First-principles data

Task: estimate the PET-MAD-S 1.6 (machine-learned potential) result for CaF2-type cobalt disilicide.
Answer: lowest optical phonon frequency at Γ (imaginary shown as negative) 301.6 1/cm

Task: estimate the WC result for FeMn6Ni7 (P4/mmm, No. 123) (biaxial ε∥ = -4.5%, (001) plane).
Answer: electronic density of states near the Fermi level (within about 0.4 eV) 0.809 states/eV per atom, spin polarisation near the Fermi level -40.38 % and maximum local spin moment 3.484 μB

Q: What does PW91 give for beta-trigermanium tetranitride (P63/m, No. 176)?
A: The conduction-band effective mass is 0.24 m_e.

Task: estimate the DFT (PBEsol) result for NbO6Pb2Zr (P4/mmm, No. 123) (uniaxial strain ∥ [110]: -1.5%).
Answer: atomic volume 13.6 Å3/atom

Experimentally, NiTi (Pm-3m) has a formation enthalpy of -15.9 kcal/mol (CsCl type, 298 K).
Q: What does DFT (PBEsol) give for B2 NiTi?
A: The enthalpy of formation is -0.36 eV/atom.

Task: estimate the PBE+U result for Cs2Cu3F12V (C2/m, No. 12).
Answer: atomic volume 16.9 Å3/atom

Q: What does DFT (PBEsol) give for NiCr3C4 (Pmmm)?
A: The electronic density of states near the Fermi level (within about 0.2 eV) is 0.626 states/eV per atom, the spin polarisation near the Fermi level is 3.92 % and the maximum local spin moment is 1.425 μB.

Task: estimate the MACE-MPA-0 (machine-learned potential) result for NbO8Ru3 (Cmmm, No. 65).
Answer: compression modulus 220 GPa